MgGaAlSeS2Te (P1) (ε_biax = +1.6% in the (001) plane) was studied in HSE06 hybrid DFT, where its volume equals 25.9 Å³/atom.
CuCdAlS3 (Cm) was studied in optB88-vdW, where its volume equals 21.3 Å³/atom.
Ge6SiC (P3m1) (ε_biax = -0.75% in the (0001) plane) was studied in GFN1-xTB (tight binding), where its volume equals 21.0 Å³/atom.
KNaCd2Bi2 (P4mm) was studied in r2SCAN+SOC, where its volume equals 32.0 Å³/atom.